Simulation summary

Task: estimate the DFT-r2SCAN result for He migration by the interstitial mechanism in Al3Sc (space group Pm-3m) (at the highest saddle for diffusion in three dimensions, He next to 1 Sc and 2 Al).
Answer: closest He-Sc contact 1.72 Å, closest He-Al contact 2.13 Å, distance between the He atom and the closest Sc site of the perfect lattice 1.42 Å and He hop length 0.95 Å

Task: estimate the DD-PBE0 result for an O vacancy capturing one H in amorphous In-Ga-O (In:Ga = 2:1) (Fermi level at the conduction band minimum, against ½O2 and ½H2) (remark: a learned potential made the glass; not checked against measurements).
Answer: standard deviation of the site-dependent formation energy for the charge state q = +1 0.36 eV

Q: What does r2SCAN+rVV10 give for one H2 molecule in amorphous silicon oxyfluoride (SiOF) whose F atomic fraction is 7% (represented by Si₃₆F₈O₆₈) (remark: not checked against measurements; the glass is a bond-switching model)?
A: The 5-cell median of the bottleneck energy on the easiest permeation path through the glass, relative to the permeant in vacuum is 0.19 eV, the E_top − E_gas for permeation, ZPE included (highest point of the easiest path through the glass above the free-gas level, 5-cell median) is 0.29 eV, the median diffusion barrier over 5 cells (highest point on the lowest-barrier path through the glass, relative to the lowest-energy site) is 0.31 eV and the ZPE-corrected E_a for diffusion (energy maximum on the lowest-barrier route through the amorphous solid, relative to the deepest site, median of 5 cells) is 0.37 eV.

Q: What does ωB97M(2)//PBE0-D3(BJ) give for the gas-phase reaction Ga(nBu)Cl2 → GaHCl2 + C4H8 (C4H8: 1-butene) (remark: the same calculation in ωB97M-V missed its lab check)?
A: The enthalpy of activation, ΔH‡, at T = 298 K for one step is 176.4 kJ/mol.

Task: estimate the HSE06 on r2SCAN geometries result for an O atom (bonded to 1 In, 2 Ga and 1 Zn; 3.44 Å from the defect) at interstitial H (charge +1; as a hydroxyl; nearest metals Zn at 2.4 Å, In at 2.4 Å, Zn at 2.6 Å, Ga at 2.7 Å and Zn at 2.9 Å) in a-InGaZnO (In:Ga:Zn = 2:2:1) (remark: such values missed their lab check; a learned potential made the glass).
Answer: NQCC C_Q for ¹⁷O -2.53 MHz

Q: What does rev-vdW-DF2//r2SCAN+rVV10 give for the removal of one surface atom as RuOF4(g) on Ru(0001) surface with a (2×2) quarter-monolayer oxygen overlayer at hcp sites and 7.9 subsequently adsorbed fluorine atoms per nm² (1.01 nm² cell) (remark: not checked against measurements; an upper bound)?
A: The energy cost of removal at the easiest site found, with any ligands abstracted from the surface is 7.08 eV.

Task: estimate the r2SCAN+rVV10 result for EtOH adsorbed on dried amorphous SiO2, with strained, exposed Si and 1.4 free OH per nm² (coverage 0.69 per nm², intact) (remark: one small patch, and a learned potential made the glass; the surface is metastable, as it has a lower form).
Answer: q_ads (Bader, net) 0.03 e and vacuum level shift upon adsorption -0.89 eV

Q: What does harmonic transition-state theory on r2SCAN+rVV10//rev-vdW-DF2 give for the elementary step SiCl₂I₂* → SiClI₂* + Cl* at the Ni/Si-terminated (111) surface of NiSi (remark: the same calculation in rev-vdW-DF2 missed its lab check on barriers; a lower path, on which other bonds change too, may exist; only an estimate, as no saddle converged)?
A: The log10 k_f(200 °C) in s⁻¹ is 6.8, the log10 k_f(300 °C) in s⁻¹ is 7.8, the log10 k_f(400 °C) in s⁻¹ is 8.4, the log10 k_b (s⁻¹ per site, unit coverages) at 300 °C is -8.7 and the reactive sticking coefficient at 300 °C (log10) is -3.6.